DFT results

At the r²SCAN+rVV10 level, PtSn4 (space group Ccce) (remark: doubtful: it includes the strain energy of another functional's geometry) shows a formation energy of -0.28 eV/atom.

At the PET-OMAD-S (machine-learned potential) level, Ga2PN (space group C2/m) shows an energy of mixing from GaP and GaN in the R-3m structure of -32.94 meV/atom.

At the PBE level, Ge-site In (InGe) (site 6 of 13) in SnGe13Si2 (space group P3m1) (In doping level: 7.69%) shows a lattice constant a of 4.081 Å, a lattice constant c of 27.45 Å, a mean distance from the doped site to its 4 nearest neighbours of 2.682 Å and a change in volume per atom of 2.710 %.

According to PBE+D3(BJ), In2GaSe3 (space group Cm) has a mean electron effective mass of 0.08 m_e.

According to rev-vdW-DF2, a neutral missing N atom (VN) (next to 3 B) in SbBN2 (space group P-3m1) (32-atom simulation cell) has a mean outward shift of the defect site's first shell of neighbours of 0.213 Å and a largest shift of a host atom of 0.222 Å.

At the MACE-MPA-0 (machine-learned potential) level, In-site Al (AlIn) (next to 3 P and 1 Sb) in In4P2AsSb (space group R3m) (1 of 16 replaced) shows a substitution energy of -0.32 eV.

At the PET-MAD-S 1.6 (machine-learned potential) level, Al3GaAs2Sb2 (space group Pm) shows a bulk modulus of 58 GPa.

According to PET-MAD-S 1.6 (machine-learned potential), Al-site Pb (PbAl) (next to 1 Ga and 3 Se) in a sheet of Al2InGaTeSe3 (1 of 8 replaced) has a substitution energy of 1.69 eV.

According to WC, In2CTe (space group R3m) (remark: doubtful) has a density of states within about 0.2 eV of the Fermi level of 0.015 states/eV per atom.

Measurements on HgTe (F-43m) find an ionisation energy of 5.5 eV (photoelectric threshold). At the PBEsol level, the (110) face of HgTe (space group F-43m) (9.2 Å thick film) shows an ionization energy of 4.89 eV.

At the PBEsol level, the (11-20) face of MgFeO2 (space group R-3m) (5.9 Å thick film) shows a surface energy of 1.72 J/m2.

According to PW91, the (010) surface of Ti2CrN3 (space group Immm) (8.4 Å film) has a net magnetic moment of 0.40 μB/atom.

According to PBE, neutral antisite Al on the Ni sublattice (AlNi) in TiNi2Al3 (space group P-3m1) (24-atom supercell, referenced to the pure elements) has a formation energy of 0.60 eV.

In the lab, Nb (Im-3m) shows a mean surface energy of 2.1 J/m² (high temperature, printed temperature unit doubtful). According to PBE, the (110) face of bcc Nb (18.7 Å thick film) has a surface energy of 2.07 J/m2.

According to PBE+U, BaSrTiSnO6 (space group I-4) (remark: doubtful) has a hole mass (harmonic mean over directions) of 1.345 m_e.

According to PBE+D3(BJ), a neutral missing Se atom (VSe) (site 6 of 6) in W3MoS2Se6 (space group P3m1) (36-atom simulation cell) has a mean outward shift of the defect site's first shell of neighbours of -0.079 Å and a largest shift of a host atom of 0.089 Å.

According to PBEsol, O-site N (NO) (next to 1 Cd and 3 In) in CdZnIn4O8 (space group F-43m) (N doping level: 6.25%) has a lattice constant a of 9.088 Å, a mean distance from the doped site to its 4 nearest neighbours of 2.161 Å and a change in volume per atom of 0.329 %.

According to HSE06@PBE, the (111) face of diamond cubic Si (H-passivated thin film, t = 15.7 Å) has an ionization energy of 5.07 eV.

At the LDA level, a free-standing 2D crystal of 1T-SnSe2 (space group P-3m1) (1-layer) shows a hole mass (harmonic mean over directions) of 0.353 m_e.

At the PET-OMAD-S (machine-learned potential) level, Ti2TaMo3 (space group Cmmm) shows a bulk modulus of 184 GPa.

According to PBEsol, the (10-10) face of ScGaN2 (space group R-3m) (3.6 Å thick film) has a calculated smallest direct gap of 1.359 eV.

At the LAK level, Ca-site La (LaCa) in CaIn2O4 (space group I41/amd) (1 of 4 replaced) (remark: doubtful: it includes the strain energy of another functional's geometry) shows a substitution energy of -0.16 eV.

According to PBEsol, Sb4S3Te3 (space group P-1) has a lattice constant a of 4.066 Å, a lattice constant b of 6.886 Å and a lattice constant c of 10.02 Å.

According to PBEsol, the (11-20) face of KO3Br (space group R3m) (5.9 Å thick film) has a surface energy of 0.16 J/m2.